Computed values

r²SCAN predicts that Ba2Sc8Mg7Zr16C19 [P3m1] (remark: the magnetic order is undecided) has a net magnetization of 0.02 μB per atom. r²SCAN gives Pt4Co5Ge [P4/m] a net magnetization of 1.13 μB per atom. r²SCAN gives AlRuLi2 [F-43m] a net magnetization of 0.00 μB per atom. GGA-PBEsol gives GaZnNi2Ge2 [R3m] a net magnetization of 0.00 μB per atom. r2SCANh gives TiMg4N4 [P-1] a net magnetization of 0.00 μB per atom. r²SCAN gives SnPdEr [Pnma] (remark: 4f moments left out) a net magnetization of 0.00 μB per atom. r2SCAN+U+rVV10 predicts that V2MnF12 [R-3] (remark: the magnetic order is undecided) has a net magnetization of 0.33 μB per atom. r²SCAN predicts that BaB2O4 [R-3] has a net magnetization of 0.00 μB per atom. r²SCAN predicts that K2Ti2O5 (potassium dititanate) [Pbam] has a net magnetization of 0.00 μB per atom. r²SCAN predicts that Cu6CsP2 [P4/mmm] has a net magnetization of 0.00 μB per atom. r2SCAN+U predicts that Mo2W4Y5O26 [P1] has a net magnetization of 0.00 μB per atom. HSE gives Ni3V2O8 (nickel orthovanadate) [P21/c] a net magnetization of 0.00 μB per atom. r²SCAN predicts that Pt4Ni5 [C2/m] (remark: the magnetic order is undecided) has a net magnetization of 0.65 μB per atom. r²SCAN gives Al3Be2Cu5Y2 [P2/m] a net magnetization of 0.00 μB per atom. r2SCAN+rVV10 gives SnS2 [P-3] a net magnetization of 0.00 μB per atom. r²SCAN gives Pd10NiBi5Te7 [Cm] a net magnetization of 0.00 μB per atom.